First-principles data

compound	space group	method	bulk modulus B0 [GPa]
Al3 C3 Sc1	P6₃/mmc	DFT (PBEsol)	174
Ga1 In2 Sb3	P3m1	DFT (PBE)	39